Simulation summary

r²SCAN+rVV10//rev-vdW-DF2 predicts that the reaction Al(dmap)(CH3)* → Al(CH3)* + dmap* on Al/Cu-terminated θ-CuAl2(101) (dmap: 1-dimethylamino-2-propoxide) (remark: this method puts whole depositions too far uphill) has a surface reaction energy ΔE, each adsorbate in its own cell of 0.63 eV.

optB88-vdW//rev-vdW-DF2 predicts that the reaction CHCHCHCC* + O* → CCHCHCC* + OH* on the Ir(100) surface (remark: not checked against measurements) has a surface reaction energy ΔE, each adsorbate in its own cell of 0.22 eV.

HSE06-D3(BJ)//r²SCAN+rVV10 gives the etch step (*Si)GeF3 + HF(g) → *SiH + GeF4(g) (HF breaking the last Ge-Si back bond; once the site has reacted with 2 HF) on (100)-oriented Si$_{0.5}$Ge$_{0.5}$ with a 2×1 surface whose dimer atoms each carry one H (Ge site with initial Ge-F bond lengths of 1.73, 1.75 and 1.75 Å and Ge-Si of 2.39 Å, cleavage of the 2.39 Å bond, 1.22 nm² surface cell) (remark: not checked against measurements; may include the relief of strain in an etched pit; one random arrangement of the alloy) a relative energy of the separated products (separated reactants = 0) of 0.32 eV, a final-state energy relative to the separated reactants (products still adsorbed) of -0.03 eV and a desorption energy of the gas-phase product of 0.35 eV.

RPBE//rev-vdW-DF2 predicts that AlHI$_{2}$* → AlI$_{2}$* + H* on the Al-terminated NiAl(100) surface (remark: this method puts whole depositions too far uphill; an adsorbate has partly split) has a surface reaction energy ΔE, each adsorbate in its own cell of -0.07 eV.

ωB97M-V//r²SCAN+rVV10 gives the ligand transfer F* + AlCl(CH3)2 → CH3* + AlFCl(CH3), which hands CH3 to a top Zr atom (originally bonded to 6 F; already with 1 CH3 in place of as many F) on β-ZrF4(100) (1.54 nm² cell) (remark: not checked against measurements; the product has a lower form) a ΔE$_{r}$ from isolated reactants to desorbed products of 0.90 eV and a product desorption energy of 1.79 eV.

r²SCAN+rVV10 gives the reaction Sr-O + H2 → Sr-H + H-O of one molecule with one Sr-O bond in vitreous SrTiO$_{3}$ (one representative site: d(Sr–O) = 2.59 Å, attacked Sr neighbors 7 O, leaving O neighbors 1 Ti + 3 Sr, ∠Sr–O–X = 89°, 97°, 110° from this bond) (remark: this method missed its lab check on reaction energies; a learned potential made the glass; other bonds change too; the search is unsure in glasses with a metal; reducing the cations instead may be far more favourable; the attacked bond doesn't fully break) an energy change on reaction, starting from the free gas and the gas-free glass (negative when favoured) of 1.21 eV.

rev-vdW-DF2//r²SCAN+rVV10 gives the reaction Si2H5* → SiH(SiH3)* + H* (decomposition of an adsorbed fragment; the group's H moves to a surface Ge atom that is bonded to its site, and its Si atom bonds to a surface Ge atom that is bonded to its site) at neighbouring atoms of two dimers in one row (Ge-Si2H5 and Ge-H) on otherwise bare Ge(001)-(2×1) (slab model with a 2.56 nm² lateral cell) (remark: not checked against measurements; a state with two lone dangling bonds may have a lower, spin-polarized form) a reaction energy ΔE of 0.17 eV.

r²SCAN on r²SCAN+rVV10 geometries gives the reaction Al-O + H2 → Al-H + H-O of one molecule with one Al-O bond in amorphous Al2SiO5 (at one 1.87 Å bond picked as typical, with the attacked Al bonded to 5 O, and the leaving O to 4 Al at angles of 84°, 123° and 138° to the bond) (remark: the same calculation in r2SCAN+rVV10 missed its lab check on reaction energies; a learned potential made the glass; other bonds change too; the search is unsure in glasses with a metal) an energy change on reaction, starting from the free gas and the gas-free glass (negative when favoured) of 2.34 eV.

optB88-vdW//rev-vdW-DF2 gives the reaction Ta(N(CH3)2)2* → Ta(N(CH3)2)* + N(CH3)2* on Al-terminated Al3Ta(110) precovered with 17.2 Al per nm² (slab area 1.4 × 10⁻¹⁴ cm² per cell) (remark: this method puts whole depositions too far uphill; the surface itself rearranges; an adsorbed state may be short-lived) a surface reaction energy ΔE, each adsorbate in its own cell of -0.23 eV.

RPBE//r²SCAN+rVV10 predicts that the ligand transfer O* + PCl3 → O-PCl2* + Cl*, which hands Cl to a top Al atom (originally bonded to 3 O) on clean α-Al$_{2}$O$_{3}$(0001) surface (periodic surface cell, 1.37 nm² in area) (remark: not checked against measurements) has a ΔE (separated reactants → product, best site) of -1.03 eV.

rev-vdW-DF2//r²SCAN+rVV10 gives the reaction SiH(NMe2)3 → SiH(NMe2)2* + NMe2* (dissociative adsorption) on bare α-quartz SiO2(0001), closed by siloxane bridges (1.44 nm² cell) (remark: not checked against measurements; another bond may react more easily; may be largely strain) an energy of reaction from isolated reactants to product of 2.81 eV.

RPBE//rev-vdW-DF2 gives the reaction cyclo[C(CF3)CHC(CF3)OSiHO]* → cyclo[C(CF3)CHC(CF3)OSiO]* + H* on Cu(111) (remark: not checked against measurements) a surface reaction energy ΔE, each adsorbate in its own cell of -0.49 eV.